Compound  Case  Theory  Remark  Isotropic Si-29 hyperfine coupling constant of the atom with the largest spin density, charge state +1 [MHz]
O-vacancy defect near the SiO$_{2}$/Si(001) interface, structure 2  2.5 Å into the amorphous SiO2 from interface 1, at a site bonded to 2 Si  HSE  one site in one model; this method missed its lab check  -1078.4